Computed values

## the gas-phase reaction AlH2Et → AlH3 + C2H4
ωB97M-V//PBE0-D3(BJ) results
remark: not checked against measurements
molar enthalpy of reaction, Δ_rH_m, at 298 K: 120.9 kJ/mol
Gibbs free energy of reaction at 298 K and 1 bar: 85 kJ/mol
Gibbs free energy of reaction at 500 K and 1 bar: 59 kJ/mol
Gibbs free energy of reaction at 700 K and 1 bar: 34 kJ/mol

## gas-phase oxidative addition Ir(C2H4)Cp + HI → IrH(C2H4)CpI
ωB97M-V//ωB97X-D3(BJ) results
remark: this method missed its lab check on transition metals' reaction enthalpies
H(products) − H(reactants) at 298 K: -231.0 kJ/mol
Gibbs free energy of reaction at 100 °C and 1 bar: -173.6 kJ/mol
Gibbs free energy of reaction at 200 °C and 1 bar: -157.9 kJ/mol
Gibbs free energy of reaction at 300 °C and 1 bar: -142.2 kJ/mol
Gibbs free energy of reaction at 400 °C and 1 bar: -126.4 kJ/mol

## gas-phase oxidative addition Rh(EtCp) + HCl → RhH(EtCp)Cl
PW6B95-D3(BJ)//ωB97X-D3(BJ) results
remark: the same calculation in ωB97M-V missed its lab check on transition metals' reaction enthalpies
H(products) − H(reactants) at 298 K: -194.8 kJ/mol

## the gas-phase silylation Al(CH3)2Cl + SiH2Cl2 → Al(SiHCl2)(CH3)Cl + CH4
ωB97M-V//ωB97X-D3(BJ) results
remark: not checked against measurements
H(products) − H(reactants) at 298 K: 7.9 kJ/mol
Gibbs free energy of reaction at 100 °C and 1 bar: 13.4 kJ/mol
Gibbs free energy of reaction at 200 °C and 1 bar: 15.7 kJ/mol
Gibbs free energy of reaction at 300 °C and 1 bar: 18.2 kJ/mol
Gibbs free energy of reaction at 400 °C and 1 bar: 20.9 kJ/mol

## gas-phase reaction Ba(Me-amd)2 + H2O → Ba(OH)(Me-amd) + HMe-amd, Me-amd: N,N'-dimethylacetamidinato
PBE0-D3(BJ) results
remark: not checked against measurements
molar enthalpy of reaction, Δ_rH_m, at 298 K: 11.5 kJ/mol
ΔS$_{rxn}$ at 298 K and 1 bar: 35 J/(mol K)

## reaction of ZrCl$_{4}$ with SiH$_{4}$ to form Zr(SiH$_{3}$)Cl$_{3}$ and HCl in the gas phase
r²SCAN-D4//ωB97X-D3(BJ) results
remark: not checked against measurements
H(products) − H(reactants) at 298 K: 202.6 kJ/mol

## gas-phase protolysis SiH3N(CH3)2 + N2H4 → SiH2(N(CH3)2)(NHNH2) + H2
r²SCAN-D4//ωB97X-D3(BJ) results
H(products) − H(reactants) at 298 K: -63.6 kJ/mol

## the gas-phase protolysis TiF4 + HCl → TiClF3 + HF
PBE0-D3(BJ)//ωB97X-D3(BJ) results
remark: the same calculation in ωB97M-V missed its lab check on transition metals' reaction enthalpies
H(products) − H(reactants) at 298 K: 24.8 kJ/mol

## gas-phase reaction Al(C2H5)2I → Al(C2H5) + CH3CH2I
CCSD(T)//PBE0-D3(BJ) results
remark: not checked against measurements
298 K enthalpy of reaction: 294.5 kJ/mol

## the gas-phase silylation WOCl4 + SiHCl3 → WO(SiCl3)Cl3 + HCl
CCSD(T)//ωB97X-D3(BJ) results
remark: not checked against measurements
H(products) − H(reactants) at 298 K: 69.5 kJ/mol

## gas-phase reaction Lu(OEt)3 → Lu(OH)(OEt)2 + C2H4
CCSD(T)//PBE0-D3(BJ) results
remark: not checked against measurements
molar enthalpy of reaction, Δ_rH_m, at 298 K: 53.6 kJ/mol

## gas-phase reaction Al(N(CH3)2)(C2H5)2 → AlH(C2H5)2 + CH3NCH2
r²SCAN-D4//PBE0-D3(BJ) results
remark: not checked against measurements
298 K enthalpy of reaction: 190.9 kJ/mol

## the gas-phase reaction Ge2H6 + H2O → GeH2(GeH3)(OH) + H2
PBE0-D3(BJ) results
remark: not checked against measurements
molar enthalpy of reaction, Δ_rH_m, at 298 K: 5.7 kJ/mol
ΔS$_{rxn}$ at 298 K and 1 bar: -5 J/(mol K)

## the gas-phase ligand exchange WF6 + BH3 → WHF5 + BH2F
CCSD(T)//ωB97X-D3(BJ) results
remark: not checked against measurements
H(products) − H(reactants) at 298 K: 19.3 kJ/mol

## gas-phase reaction SiFI3 → SiFI2 + I
PBE0-D3(BJ) results
298 K enthalpy of reaction: 281.6 kJ/mol
ΔS$_{rxn}$ (298 K, 1 bar): 150 J/(mol K)

## gas-phase abstraction Cu(iPr-amd) + CH3 → Cu(CH3CH(CH3)NC(CH3)NC(CH3)CH3) + CH4, iPr-amd: N,N'-diisopropylacetamidinate
PBE0-D3(BJ)//ωB97X-D3(BJ) results
remark: the same calculation in ωB97M-V missed its lab check on transition metals' reaction enthalpies
H(products) − H(reactants) at 298 K: -109.9 kJ/mol

## gas-phase reaction ZrF3 → ZrF2 + F
ωB97M-V//PBE0-D3(BJ) results
remark: not checked against measurements; a ground state's spin is unsure
298 K enthalpy of reaction: 673.8 kJ/mol

## gas-phase reaction between MoO$_{2}$Br$_{2}$ and Si$_{2}$H$_{6}$ yielding the addition product Mo(SiH$_{3}$O)$_{2}$Br$_{2}$
PBE0-D3(BJ)//ωB97X-D3(BJ) results
remark: not checked against measurements
H(products) − H(reactants) at 298 K: -163.2 kJ/mol

## gas-phase reaction GaI3 + NH3 → GaI2(NH2) + HI
PBE0-D3(BJ) results
remark: not checked against measurements
molar enthalpy of reaction, Δ_rH_m, at 298 K: 84.3 kJ/mol
ΔS$_{rxn}$ at 298 K and 1 bar: 15 J/(mol K)

## gas-phase proton-transfer reaction BCl$_{3}$ + HN(CH$_{3}$)$_{2}$ → BCl$_{2}$N(CH$_{3}$)$_{2}$ + HCl
r²SCAN-D4//ωB97X-D3(BJ) results
H(products) − H(reactants) at 298 K: -63.6 kJ/mol

## gas-phase reaction Si(CH3)3(OH) → C2H6 + Si(CH3)(OH)
rev-vdW-DF2//PBE0-D3(BJ) results
remark: not checked against measurements
298 K enthalpy of reaction: 212.6 kJ/mol

## the gas-phase reaction PH2(OMe) → PH + MeOH
CCSD(T)//PBE0-D3(BJ) results
remark: not checked against measurements
molar enthalpy of reaction, Δ_rH_m, at 298 K: 212.2 kJ/mol

## the gas-phase reaction CH2CCHC(CH2)OH → CH2CCHCCH + H2O
r²SCAN-D4//PBE0-D3(BJ) results
remark: not checked against measurements
298 K enthalpy of reaction: 149.3 kJ/mol

## the gas-phase reaction Al(CH2CHCH2)(CH3)2 → Al(CH2CHCH2)(CH3) + CH3
RPBE//PBE0-D3(BJ) results
remark: not checked against measurements
298 K enthalpy of reaction: 285.8 kJ/mol

## gas-phase reaction SiH3(CH2Ph) → SiH2 + toluene
ωB97M(2)//PBE0-D3(BJ) results
molar enthalpy of reaction, Δ_rH_m, at 298 K: 228.2 kJ/mol

## gas-phase insertion MoH2Cp2 + SiH2 → MoH(SiH3)Cp2
PW6B95-D3(BJ)//ωB97X-D3(BJ) results
remark: the same calculation in ωB97M-V missed its lab check on transition metals' reaction enthalpies
H(products) − H(reactants) at 298 K: -276.7 kJ/mol

## gas-phase reaction LaCp3 + H2O → LaCp2(OH) + CpH
CCSD(T)//PBE0-D3(BJ) results
remark: not checked against measurements
molar enthalpy of reaction, Δ_rH_m, at 298 K: 56.0 kJ/mol

## gas-phase reaction Li(OEt) → LiH + MeCHO
ωB97M(2)//PBE0-D3(BJ) results
remark: not checked against measurements
molar enthalpy of reaction, Δ_rH_m, at 298 K: 203.9 kJ/mol

## gas-phase ligand exchange Mo(CH2CHCH2)Cp(CO)2 + AlH3 → MoHCp(CO)2 + AlH2(CH2CHCH2)
PBE0-D3(BJ)//ωB97X-D3(BJ) results
remark: not checked against measurements
H(products) − H(reactants) at 298 K: 122.7 kJ/mol

## gas-phase reaction Si(tBu)(OMe)3 → SiH(OMe)3 + Me2C=CH2
r²SCAN-D4//PBE0-D3(BJ) results
remark: not checked against measurements
molar enthalpy of reaction, Δ_rH_m, at 298 K: 110.5 kJ/mol

## gas-phase abstraction Ru(PhEt)(chd) + CH3 → Ru(cyclo[C(CH2CH2)CHCHCHCHCH])(chd) + CH4, PhEt: ethylbenzene, chd: 1,3-cyclohexadiene
PBE0-D3(BJ)//ωB97X-D3(BJ) results
remark: the same calculation in ωB97M-V missed its lab check on transition metals' reaction enthalpies
H(products) − H(reactants) at 298 K: -18.2 kJ/mol

## gas-phase reaction Zr(N(CH3)2)4 + cyclo[NHSiH2NHSiH2] → Zr(cyclo[NSiH2NHSiH2])(N(CH3)2)3 + HN(CH3)2, second reactant: a molecular model of a silazane ring of two Si; surface modeled: silicon nitride
r²SCAN-D4//ωB97X-D3(BJ) results
remark: not checked against measurements; a structure keeps a stray imaginary mode
H(products) − H(reactants) at 298 K: -29.6 kJ/mol